DFT results

We ran HSE06 on rhombohedral Al₂CO (aluminium monoxycarbide) (R3̄m, #166) (remark: doubtful: it includes the strain energy of another functional's geometry) and found that its ΔE relative to P4̄m2 is -20.87 meV atom⁻¹. When rhombohedral ordered Ga₀.₅Al₀.₅P (R3m, #160) is calculated with RPA@r²SCAN, the ΔE relative to P4̄m2 is -2.87 meV atom⁻¹. When GaAlN2 (I-42d) is calculated with BLYP (remark: doubtful: it includes the strain energy of another functional's geometry), the ΔE relative to P4̄m2 is -2.91 meV atom⁻¹. We ran rSCAN on monoclinic ordered Hf₀.₅Zr₀.₅O₂ (P2₁/c, #14) (remark: doubtful: it includes the strain energy of another functional's geometry) and found that its ΔE relative to P4̄m2 is 11.91 meV atom⁻¹.